Calculated properties

Sn5STe4 in R3m, +1% biaxial strain in the (11-20) plane by DFT-PBEsol → out-of-plane strain ε⊥ for the (11-20) orientation -0.582 %
Cd7BeS6Se2 in P3m1, +1% biaxial strain in the (11-20) plane by DFT-HSE06 → out-of-plane strain ε⊥ for the (11-20) orientation -1.100 %
CsPdO6Br in P312, +2.25% biaxial strain in the (11-20) plane by DFT-HSE06 → out-of-plane strain ε⊥ for the (11-20) orientation -1.178 %
Ta2W9Mo in P-3m1, -1.6% biaxial strain in the (11-20) plane by DFT-r2SCAN → out-of-plane strain ε⊥ for the (11-20) orientation 1.401 %
CV2 in P-3m1, +1% biaxial strain in the (11-20) plane by DFT-r2SCAN → out-of-plane strain ε⊥ for the (11-20) orientation -0.528 %
In5AlP4As2 in P3m1, +2% biaxial strain in the (11-20) plane by DFT-HSE06 → out-of-plane strain ε⊥ for the (11-20) orientation -1.234 %
BaPbAu2As2 in P-3m1, -0.8% biaxial strain in the (11-20) plane by DFT-r2SCAN → out-of-plane strain ε⊥ for the (11-20) orientation 0.648 %
Hg2Zn2S3Te in R3m, +1% biaxial strain in the (11-20) plane by DFT-r2SCAN → out-of-plane strain ε⊥ for the (11-20) orientation -1.027 %
CsSrCO3F in P-6m2, -1% biaxial strain in the (11-20) plane by DFT-HSE06 → out-of-plane strain ε⊥ for the (11-20) orientation 0.775 %
W2Ir3Co3 in P-6m2, +1.5% biaxial strain in the (11-20) plane by DFT-PBEsol → out-of-plane strain ε⊥ for the (11-20) orientation -0.955 %
Ca2TeF2 in P-3m1, -0.5% biaxial strain in the (11-20) plane by DFT-HSE06 → out-of-plane strain ε⊥ for the (11-20) orientation 0.510 %
TiAlB4 in P6/mmm, -1.5% biaxial strain in the (11-20) plane by DFT-r2SCAN → out-of-plane strain ε⊥ for the (11-20) orientation 0.280 %
AuNiSn in P-62m, +0.8% biaxial strain in the (11-20) plane by DFT-r2SCAN → out-of-plane strain ε⊥ for the (11-20) orientation -1.329 %
corundum-type Mg4Ta2O9, +1% biaxial strain in the (11-20) plane by DFT-PBEsol → out-of-plane strain ε⊥ for the (11-20) orientation -0.725 %
CdI2-type TiTe2, -1% biaxial strain in the (11-20) plane by r²SCAN+D3(BJ) → out-of-plane strain ε⊥ for the (11-20) orientation 0.456 %
wurtzite ZnS in P63mc, -3% biaxial strain in the (11-20) plane by DFT-PBEsol → out-of-plane strain ε⊥ for the (11-20) orientation 2.871 %
Ga7P4Sb3 in R3m, -0.75% biaxial strain in the (11-20) plane by DFT-r2SCAN → out-of-plane strain ε⊥ for the (11-20) orientation 0.463 %